Calculated properties

ωB97X-D3(BJ) run on gaseous RuI(CO)4⁺, singlet, cation of: tetracarbonyliodoruthenium finished: distance between Ru and I = 2.554 Å, shortest center-to-ligand Ru-C distance = 1.870 Å, longest Ru–C distance from the central atom to a ligand = 2.001 Å, C-Ru-C bond angle (min.) = 90 °, max. bond angle C-Ru-C = 171 °, smallest C–Ru–I bond angle = 85 °
ωB97X-D3(BJ) run on gaseous RuI(CO)3⁻, singlet, anion of: tricarbonyliodoruthenium finished: distance between Ru and I = 2.682 Å, shortest center-to-ligand Ru-C distance = 1.828 Å, longest Ru–C distance from the central atom to a ligand = 1.899 Å, C-Ru-C bond angle (min.) = 90 °, max. bond angle C-Ru-C = 144 °, smallest C–Ru–I bond angle = 93 °